{"formula": "Ta2Co2GeSi(112)", "sg": "P-4m2", "case": "spin-unpolarized", "xc": "DFT-r2SCAN", "surface energy [J/m²]": 2.92}
{"formula": "NbCoCuIn(111)", "sg": "F-43m", "xc": "DFT-r2SCAN", "surface energy [J/m²]": 1.93}
{"formula": "W2NiOsB2(120)", "sg": "Pmn21", "case": "spin-unpolarized", "xc": "DFT-r2SCAN", "surface energy [J/m²]": 2.57}
{"formula": "CaSnTe2(0001)", "sg": "P-3m1", "case": "alternate slab termination", "xc": "r²SCAN+rVV10", "surface energy [J/m²]": 0.42}
{"formula": "rhodium diarsenide (RhAs2)", "sg": "P21/c", "case": "(010) facet", "xc": "DFT-r2SCAN", "surface energy [J/m²]": 1.29}
{"formula": "zirconium tritelluride (ZrTe3)", "sg": "P-3m1", "case": "(0001) facet", "xc": "r²SCAN+rVV10", "surface energy [J/m²]": 0.16}
{"formula": "Ti4AgGa7Al4", "sg": "P4/mmm", "case": "(221) surface", "xc": "DFT-r2SCAN", "surface energy [J/m²]": 1.02}
{"formula": "WMoC(11-2)", "sg": "P21/c", "xc": "DFT-r2SCAN", "surface energy [J/m²]": 2.91}
{"formula": "CuAu2Hg2(021)", "sg": "Cmmm", "xc": "DFT-r2SCAN", "remark": "perhaps lowered by a distortion", "surface energy [J/m²]": 0.64}
{"formula": "Zr2GaN(10-11)", "sg": "P63/mmc", "xc": "DFT-r2SCAN", "surface energy [J/m²]": 1.70}
{"formula": "Cs2GeCl4(001)", "sg": "P21212", "xc": "r²SCAN+rVV10", "surface energy [J/m²]": 0.19}
{"formula": "Ni34Zn12N11(010)", "sg": "Cmmm", "case": "different cut, spin-unpolarized", "xc": "DFT-r2SCAN", "surface energy [J/m²]": 1.57}
{"formula": "HfRu3Be2Al6", "sg": "P6/mmm", "case": "(10-10) surface", "xc": "DFT-r2SCAN", "surface energy [J/m²]": 1.94}
{"formula": "molybdite (molybdenum trioxide)", "case": "(100) facet", "xc": "r²SCAN+U", "surface energy [J/m²]": 0.29}
{"formula": "Hg3Cd8MoTe8Se4(010)", "sg": "Cm", "xc": "r²SCAN+rVV10", "surface energy [J/m²]": 0.33}
{"formula": "silver tantalate (AgTaO3)", "sg": "C2/m", "case": "(110) facet", "xc": "DFT-r2SCAN", "surface energy [J/m²]": 0.79}
{"formula": "Ta3NbSi2(130)", "sg": "Cmmm", "xc": "DFT-PBEsol", "surface energy [J/m²]": 2.82}
{"formula": "NiIr3Si2(100)", "sg": "P-4m2", "case": "spin-unpolarized", "xc": "DFT-r2SCAN", "surface energy [J/m²]": 2.18}
{"formula": "LaAgSb2(111)", "sg": "P4/nmm", "xc": "r²SCAN+rVV10", "surface energy [J/m²]": 0.98}
{"formula": "Cs3Ge13Si4(111)", "sg": "Fd-3m", "xc": "DFT-r2SCAN", "surface energy [J/m²]": 0.28}
{"formula": "TlV4Se4S4", "sg": "Cm", "case": "(11-2) surface", "xc": "DFT-r2SCAN", "remark": "perhaps lowered by a distortion", "surface energy [J/m²]": 0.18}
{"formula": "CsRbPdGe2(001)", "sg": "P-1", "xc": "r²SCAN+rVV10", "surface energy [J/m²]": 0.35}
{"formula": "Ca4Ga6O12(O2)", "sg": "Cmc21", "case": "(130) facet", "xc": "DFT-r2SCAN", "remark": "perhaps lowered by a distortion", "surface energy [J/m²]": 1.20}
{"formula": "Re3B4(20-21)", "sg": "P63/mmc", "xc": "DFT-r2SCAN", "surface energy [J/m²]": 3.14}
{"formula": "LaIr2Ga2", "sg": "P4/nmm", "case": "(101) surface", "xc": "DFT-r2SCAN", "surface energy [J/m²]": 1.49}
{"formula": "Be4Zn2As2Te3(103)", "sg": "I-4m2", "xc": "DFT-r2SCAN", "surface energy [J/m²]": 0.52}
{"formula": "NbMoO4(10-1)", "sg": "P-1", "xc": "DFT-r2SCAN", "surface energy [J/m²]": 1.62}
{"formula": "Ba2BiI", "sg": "R-3m", "case": "(0001) surface", "xc": "DFT-r2SCAN", "surface energy [J/m²]": 0.26}
{"formula": "BaPb2TeSe2(12-32)", "sg": "P-3m1", "xc": "r²SCAN+rVV10", "surface energy [J/m²]": 0.45}
{"formula": "BiSbS3(01-18)", "sg": "R3m", "xc": "r²SCAN+rVV10", "surface energy [J/m²]": 0.31}
{"formula": "Mg2InAl3Te4Se4(011)", "sg": "P2", "xc": "r²SCAN+rVV10", "remark": "may be polar", "surface energy [J/m²]": 0.61}
{"formula": "half-Heusler titanium cobalt antimonide(100)", "case": "spin-unpolarized", "xc": "r²SCAN+rVV10", "surface energy [J/m²]": 2.39}